beta-MgMoO4, hafnium atom occupying a molybdenum lattice site (site 1 of 2), on 1 of 4 sublattice sites by sX-LDA → computed energy separation between the highest filled and lowest empty states 1.817 eV, total spin moment ms of the cell 2 μ_B, largest single-site spin moment (m_max) 0.789 μ_B
monoclinic Hf4 S3 Se5 [Pm, No. 6], bismuth atom occupying a selenium lattice site (site 2 of 5), on 1 of 10 sublattice sites by CAM-B3LYP (remark: doubtful: the step to a band edge, which was taken from another method's bands, may not hold here) → computed energy separation between the highest filled and lowest empty states 0.000 eV
monoclinic As1 S2 Sb2 [C2/m, No. 12], ruthenium atom occupying an antimony lattice site (3-fold site), on 1 of 12 sublattice sites by HISS → computed energy separation between the highest filled and lowest empty states 0.773 eV, total spin moment ms of the cell 1 μ_B, largest single-site spin moment (m_max) 0.831 μ_B
orthorhombic Pb8 S1 Se7 [Pmmm, No. 47], neutral sulfur interstitial, periodic cell with 32 atoms by DFT (LDA) → computed energy separation between the highest filled and lowest empty states 0.181 eV
monoclinic Ge9 Si5 [Cm, No. 8], neutral silicon vacancy (site 4 of 5), periodic cell with 42 atoms by DFT (LDA) → computed energy separation between the highest filled and lowest empty states 0.000 eV
tetragonal As2 Cd1 [I4_122, No. 98], hafnium atom occupying a cadmium lattice site, on 1 of 8 sublattice sites by DSH (remark: doubtful: the moment doesn't fit the electron count, so bands are partly filled on this k-mesh) → computed energy separation between the highest filled and lowest empty states 0.000 eV, total spin moment ms of the cell 0.750 μ_B, largest single-site spin moment (m_max) 0.348 μ_B
MgSnSb [P1], neutral Sn vacancy (site 2 of 2), 24-atom cell by DFT-PBEsol → computed energy separation between the highest filled and lowest empty states 0.091 eV
monoclinic C1 Si10 Sn1 [Pm, No. 6] by DFT-PBEsol → computed energy separation between the highest filled and lowest empty states 0.000 eV
monoclinic Al2 As1 Ga2 Sb3 [C2, No. 5], neutral arsenic vacancy, periodic cell with 32 atoms by DFT-PBEsol → computed energy separation between the highest filled and lowest empty states 0.000 eV
In8Ga8Te15I [Imm2] by DFT-r2SCAN → computed energy separation between the highest filled and lowest empty states 0.000 eV
trigonal As2 Ga1 In5 P4 [P3m1, No. 156], neutral arsenic interstitial, periodic cell with 36 atoms by MS0 → computed energy separation between the highest filled and lowest empty states 0.000 eV
tetragonal B1 Mg3 N3 [P4/mmm, No. 123], zinc atom occupying a boron lattice site, on 1 of 8 sublattice sites by DFT (LDA) → computed energy separation between the highest filled and lowest empty states 0.000 eV
trigonal Cs1 Ge1 I1 O6 [P312, No. 149], neutral iodine interstitial, periodic cell with 27 atoms by TASK → computed energy separation between the highest filled and lowest empty states 0.000 eV
AgTaO3 [R-3c], Zr substituting for Ta, 1 in 8 by DD-PBE0 → computed energy separation between the highest filled and lowest empty states 0.000 eV, largest single-site spin moment (m_max) 0.063 μ_B
monoclinic Hf2 Se3 Te1 [Pm, No. 6], bismuth atom occupying a selenium lattice site (site 2 of 3), on 1 of 12 sublattice sites by rev-vdW-DF2 → computed energy separation between the highest filled and lowest empty states 0.000 eV
tetragonal Hf1 Se1 Te1 [I-4m2, No. 119], chlorine atom occupying a selenium lattice site, on 1 of 8 sublattice sites by DFT-PBEsol → computed energy separation between the highest filled and lowest empty states 0.000 eV
zinc blende GaSb, platinum atom occupying a gallium lattice site, on 1 of 16 sublattice sites by DFT-HSE06 → computed energy separation between the highest filled and lowest empty states 0.000 eV
rhombohedral Cd1 Hg3 Se1 Te3 [R3m, No. 160] by r2SCAN+rVV10 → computed energy separation between the highest filled and lowest empty states 0.000 eV
monoclinic Al2 In5 Sb7 [Cm, No. 8], cadmium atom occupying an indium lattice site (site 1 of 5), on 1 of 15 sublattice sites by DFT (LDA) → computed energy separation between the highest filled and lowest empty states 0.000 eV
SnSiTe3 [P-1], Sb substituting for Sn, 1 in 6 by DFT-HSE06 → computed energy separation between the highest filled and lowest empty states 0.000 eV
tetragonal O1 Pb1 [I4/m, No. 87], copper atom occupying a lead lattice site, on 1 of 12 sublattice sites by DFT-PBEsol → computed energy separation between the highest filled and lowest empty states 0.650 eV
monoclinic Mn2 S6 Sn1 [C2/m, No. 12], neutral sulfur vacancy (next to 1 Mn and 2 Sn), periodic cell with 27 atoms by rVV10 → computed energy separation between the highest filled and lowest empty states 0.000 eV
cubic Ca2 H1 N1 [Fd-3m, No. 227], neutral hydrogen interstitial, periodic cell with 32 atoms by PBEsol0 → computed energy separation between the highest filled and lowest empty states 0.000 eV, total spin moment ms of the cell 1 μ_B, largest single-site spin moment (m_max) 0.263 μ_B
hexagonal Bi2 Cs5 K1 [P-6m2, No. 187], rubidium atom occupying a potassium lattice site, on 1 of 4 sublattice sites by PBEsol+D3(BJ) → computed energy separation between the highest filled and lowest empty states 0.000 eV
trigonal As3 B1 In2 [P3m1, No. 156], neutral boron vacancy (site 2 of 2), periodic cell with 48 atoms by DFT-PBEsol → computed energy separation between the highest filled and lowest empty states 0.000 eV
monoclinic Ge12 Si3 Sn1 [Pm, No. 6], phosphorus atom occupying a germanium lattice site (site 9 of 12), on 1 of 24 sublattice sites by DFT-HSE06 → computed energy separation between the highest filled and lowest empty states 0.000 eV
hexagonal Bi2 Ge3 O9 [P6_3/m, No. 176], tungsten atom occupying a bismuth lattice site, on 1 of 4 sublattice sites by sX-LDA → computed energy separation between the highest filled and lowest empty states 2.176 eV, total spin moment ms of the cell 3 μ_B, largest single-site spin moment (m_max) 2.414 μ_B
K2ThF6 [P-62m], O substituting for F (10-fold site), 8.33% O by B1WC → computed energy separation between the highest filled and lowest empty states 3.318 eV, total spin moment ms of the cell 1 μ_B, largest single-site spin moment (m_max) 0.735 μ_B
rhombohedral Al6 Ga1 N3 P4 [R3m, No. 160], neutral aluminum vacancy (site 5 of 6), periodic cell with 42 atoms by DFT-HSE06 → computed energy separation between the highest filled and lowest empty states 0.000 eV, largest single-site spin moment (m_max) 0.190 μ_B
orthorhombic Ba1 Cl4 Pd1 [Pbcn, No. 60], gallium atom occupying a palladium lattice site, on 1 of 4 sublattice sites by r2SCANh → computed energy separation between the highest filled and lowest empty states 1.287 eV, total spin moment ms of the cell 1 μ_B, largest single-site spin moment (m_max) 0.745 μ_B
pyrochlore Sc2Mn2O7, bismuth atom occupying a manganese lattice site, on 1 of 8 sublattice sites by DFT-PBEsol → computed energy separation between the highest filled and lowest empty states 0.286 eV
rhombohedral O6 Sb1 Sc1 Zn2 [R3, No. 146], neutral zinc vacancy (site 2 of 2), periodic cell with 40 atoms by RS-DDH (remark: doubtful: the k-mesh, or the interpolation on it, may be too coarse) → computed energy separation between the highest filled and lowest empty states 0.719 eV